Calculated properties

With r2SCAN+U with independent particles and r2SCAN+U's gap, at 700 nm, we obtain for Bi2Fe4O9 [Pbam] (gap: own, wavelength: 700, thickness: 200) a refractive index at 700 nm (for photon energies below the direct gap) of 2.42 and an optical birefringence at λ = 700 nm (provided ħω is below the direct bandgap) of 0.068.